Simulation summary

## La5Pb3As in P6_3/mcm, cell and coordinates from the r²SCAN meta-GGA
PBEsol + Boltzmann transport with a constant mean free path results
remark: the same calculation in r2SCAN missed its lab check; its Fermi surface is small, so slight doping could change this greatly; the mean Hall coefficient's sign depends on the scattering that is assumed
ordinary weak-field Hall coefficient at 295 K (negative if electron-like) (field along a): 20.1 ×10⁻¹⁰ m³/C
ordinary weak-field Hall coefficient at 295 K (negative if electron-like) (field along c): -273 ×10⁻¹⁰ m³/C
ordinary weak-field Hall coefficient at 295 K (negative if electron-like) (averaged over directions): -77.5 ×10⁻¹⁰ m³/C

## zinc-blende aluminum phosphide, Ga_Al, zero net charge
HSE06 (partly with r²SCAN force constants) + T-matrix and Boltzmann transport results
remark: the same calculation in r2SCAN missed its lab check
threshold defect concentration (lowering the lattice thermal conductivity at 300 K by 10%): 1.1e+19 cm⁻³
threshold defect concentration (lowering the lattice thermal conductivity at 300 K by 50%): 1.7e+20 cm⁻³

## antipolar Pbca phase of Hf0.5Zr0.5O2 with 6.25% Si substitution on the cation sublattice, lattice-matched to the polar phase's (111) plane under -1% biaxial strain, own minimum-energy orientation, cation disorder from a single Hf15Zr15Si2O64 SQS
r²SCAN results
remark: not checked against measurements
energy relative to the polar Pca21 film: 19.5 meV per formula unit

## gas-phase reaction HfBr3 → HfBr2 + Br
a collision-limit estimate on PBE0-D3(BJ) results
remark: not checked against measurements
log10 of an upper bound on the high-pressure rate constant in s⁻¹ (200 °C): -32.4
log10 of an upper bound on the high-pressure rate constant in s⁻¹ (300 °C): -24.0
log10 of an upper bound on the high-pressure rate constant in s⁻¹ (400 °C): -18.0

## gaseous Ir(MeCp)2⁻, singlet, anion of: bis(methylcyclopentadienyl)iridium
ωB97X-D3(BJ) results
shortest Ir-C distance (center to ligand): 1.996 Å
longest Ir-C distance (center to ligand): 2.989 Å
MeCp-Ir-MeCp angle: 165 degrees

## dissociation of adsorbed SiClI into adsorbed SiI and an adsorbed Cl atom on Si-terminated IrSi(011) (axes b < a < c)
r²SCAN+rVV10//rev-vdW-DF2 results
remark: the same calculation in rev-vdW-DF2 missed its lab check
activation barrier from the adsorbed reactant: 0.49 eV

## methylated amorphous SiO2 (a model of SiOCH), with 2.8 Si-CH3 and 1.4 OH per nm², carrying the product of O-H* + RuCpEt(CO)2 → O-RuEt(CO)2* + CpH, reaction RuEt(CO)2* + H2 → RuH(CO)2* + C2H6, surface cell area 1.45 nm²
r²SCAN+rVV10 results
remark: one patch of a glass that a learned potential made; the slab may have a lower form
length of the new Ru-H bond in the product: 1.54 Å

## Si(100)-(2×1) surface with every surface dimer terminated by one Cl per atom, etch step (*Si)GeCl3 → *SiCl + GeCl2(g) (GeCl2 leaving; once the site has reacted with 2 Cl2; Ge in place of the reacting Si atom), 1.18 nm² supercell
r²SCAN+rVV10 results
remark: includes the strain of a crowded layer
zero-point correction to the activation barrier (from an intermediate): -0.01 eV
zero-point correction to the reaction energy (to the separated products): -0.02 eV

## NH2/NH-terminated amorphous Si3N4 (4.3 NH2/nm², 4.3 NH/nm²), reaction Mo(cht)(CO)3 → Mo(cht)(CO)2* + CO (Mo(cht)(CO)3 = tricarbonyl(cycloheptatriene)molybdenum) at a full inhibitor layer of butanal (bound by butanal → C4H8O*; 0.9 per nm²), 1.16 nm² slab cell, gas phase at 10 Pa
transition-state theory on r²SCAN+rVV10 results
remark: not checked against measurements; an unconfirmed saddle; its edge-sharing tetrahedra may be unusually reactive; one patch of a glass that a learned potential made; the slab has a lower form; with estimated vibrations
log10 of the net rate per site in s⁻¹, ignoring competing reactions (150 °C): -7.9
log10 of the net rate per site in s⁻¹, ignoring competing reactions (250 °C): -6.7
log10 of the net rate per site in s⁻¹, ignoring competing reactions (350 °C): -5.9

## non-crystalline In-Ga oxide of metal composition In:Ga = 2:1, O atom (bonded to 2 In and 2 Ga at 1.89 to 2.23 Å), defect-free, melt-quenched sample 2
r²SCAN with semicore states results
remark: such values missed their lab check; a learned potential made the glass
quadrupole coupling C_Q of ¹⁷O: -1.57 MHz

## disilicon dinitride oxide in Cmc2_1, (O_N + O_N) complex, charge -2, atom: Si with 2 O at 1.63 to 1.67 Å, 1 N at 1.74 Å and 1 Si at 2.25 Å, 1.4 Å from the defect
r²SCAN ΔSCF results
remark: such values missed their lab check; the frozen core may make Si's shifts 10 to 20% too large
core-level Si 2p binding-energy shift (relative to the perfect crystal): -2.63 eV
initial-state part of the Si 2p shift (relative to the perfect crystal): -2.29 eV
final-state (screening) part of the Si 2p shift (relative to the perfect crystal): -0.34 eV

## Ru(dmbd)(CO)2 adsorbed on Al-terminated RuAl(100), dmbd: 2,3-dimethylbutadiene
optB88-vdW//rev-vdW-DF2 results
remark: the same calculation in rev-vdW-DF2 missed its lab check
formation energy (against Ru(s), CH4(g), H2O(g) and H2(g)): 6.65 eV

## Si–O scission in SiO2 by NH2OH(aq) (attacking atom: O, cluster model: SiF3-OSi(OH)3), 3 added explicit waters, c(etchant) = 1 mol/L, along the associative path
ωB97M-V/SMD//B3LYP-D4 results
remark: this method missed its lab check
electronic energy of the reactant complex relative to the separated reactants: -55.4 kJ/mol
electronic energy of the first transition state relative to the separated reactants (Si-O forms and H transfer): -53.6 kJ/mol
electronic energy of the first intermediate relative to the separated reactants (adduct): -100.4 kJ/mol
electronic energy of the second transition state relative to the separated reactants (Si-O forms): -78.9 kJ/mol
electronic energy of the second intermediate relative to the separated reactants (adduct): -102.6 kJ/mol
electronic energy of the third transition state relative to the separated reactants (Si-O breaks and 2 H transfers): -54.2 kJ/mol

## gaseous As(SiH3)2⁻, singlet, anion of: bis(silyl)arsenic
ωB97X-D3(BJ) results
zero-point energy: 1.359 eV

## IGZO in P2/m, Vac_In, Ga and Zn ordered in rows, charge -2, spin 1/2, on the In site with 6 O at a mean 2.19 Å, about Cs symmetry, nucleus: In with 6 O at 2.09 to 2.26 Å, 2.23 Å from the atom with the most spin, mean of 2 alike
HSE results
quadrupole coupling eQVzz/h of ¹¹⁵In: 158 MHz
field-gradient asymmetry η: 0.53
net spin on the atom (in its Voronoi cell): -0.005 electrons
net s spin on the atom (in its PAW sphere): -0.003 electrons
net p spin on the atom (in its PAW sphere): -0.005 electrons

## bare NiSi(010), in the setting Pnma, whose b is the shortest axis, C atom (in CH2F; bonded to 2 H and F, and to Si of the surface) of reacted CH2F2 (split into CH2F (on Si) and F (on Si)), coverage 0.89 per nm²
PBEsol ΔSCF on r²SCAN+rVV10 geometries results
remark: not checked against measurements; the thin slab distorts; the surface is metastable, as it has a lower form; other products may be lower
core-level C 1s binding-energy shift (relative to C bonded to 2 H and 2 F in gaseous CH2F2, after adding the adsorbate-free surface's work function): -6.01 eV

## HF adsorbed on bare W(110), coverage 0.88 per nm², reacted: split into F (on W) and H (on W), 1 F-H bond opened
RPBE results
remark: the same calculation in r2SCAN+rVV10 missed its lab check; other products may be lower
reactive adsorption energy from the gas (negative if exothermic): -1.45 eV

## F⁻ attack on GeH3-OH with Ge–O bond breaking in aqueous medium, 3 added explicit waters, c(etchant) = 1 mol/L, along the associative path
DLPNO-CCSD(T)/CBS//B3LYP-D4 plus ωB97M-V/SMD solvation results
remark: this method missed its lab check; the change with temperature is unreliable; rough, as its top isn't a saddle
log10 of the Eyring rate per bond in s⁻¹ (80 °C, 1 mol/L of etchant): -1.8

## Ca substituting for Hf at the 180° domain wall on (010) in ferroelectric orthorhombic (Pca2_1) Hf0.5Zr0.5O2, wall propagation by O passage through the cation plane, tetragonal mode flipped with zero polar-layer shift (local Pbca stacking), (001)-layered cations, defect charge -2, located at (0, 0, 0) of the nonpolar prototype cell, areal defect density 1/(53 Å²)
PBEsol on r²SCAN+rVV10 geometries results
remark: not checked against measurements; uncorrected for its images' field, which can attract the wall
barrier for the wall to step through the defect (easier direction): 0.838 eV
barrier for the wall to step through the defect (harder direction): 0.893 eV
highest overall climb for the wall to pass the defect (easier direction): 0.838 eV
highest overall climb for the wall to pass the defect (harder direction): 0.899 eV

## gaseous SnH(vinyl), name: hydrido(vinyl)tin
B2GP-PLYP-D3(BJ)//ωB97X-D3(BJ) results
remark: not checked against measurements
vertical ionization energy: 8.45 eV
adiabatic ionization energy (the cation is rearranged): 6.53 eV
vertical electron affinity: 0.93 eV
adiabatic electron affinity: 1.03 eV
anion vertical detachment energy: 1.01 eV

## monoclinic hafnium oxide, Ta_i
r²SCAN with HSE06 band edges results
remark: a lower state may be missing
highest stable charge: 5 e
lowest stable charge: -1 e

## bare CoSi2(111), ending in a Si-Co-Si trilayer, C atom (in CO; bonded to O, and to Co of the surface) of reacted COS (split into CO (on Co) and S (on Co and Si)), coverage 0.91 per nm²
r²SCAN on r²SCAN+rVV10 geometries results
remark: other products may be lower
Bader charge of C (ground state): 0.85 e
Bader charge of C (with the core hole, counting its charge): 0.16 e
adsorbate's gain of Bader electrons with the core hole (which overstates the charge transfer): 1.09

## LuNiAl4 in Cmcm, geometry optimized at the r²SCAN level, axis convention a < c < b
r²SCAN + SOC + Boltzmann transport with a constant mean free path results
remark: not checked against measurements
transverse orbital magnetoresistance Δρ/ρ (averaged over three axes, with field times mean free path at 100 T nm): 2.7 %
transverse orbital magnetoresistance Δρ/ρ (averaged over three axes, with field times mean free path at 1000 T nm): 53 %
longitudinal orbital magnetoresistance Δρ/ρ (averaged over three axes, with field times mean free path at 100 T nm): 1.6 %
longitudinal orbital magnetoresistance Δρ/ρ (averaged over three axes, with field times mean free path at 1000 T nm): 25 %

## amorphous Ga2O3, O atom (bonded to 3 Ga; 2.40 Å from the defect) at an O vacancy holding two H (charge 0; as two H on metals; the missing O was bonded to 3 Ga; nearest metals Ga at 1.6 Å, Ga at 1.8 Å, Ga at 2.7 Å, Ga at 2.8 Å and Ga at 3.4 Å)
r²SCAN results
remark: not checked against measurements; a learned potential made the glass; with the core hole its sign may differ
initial-state O 1s binding-energy shift (relative to its element's mean in the defect-free film): 0.67 eV
initial-state O 1s binding-energy shift (relative to the same atom without the defect): -0.19 eV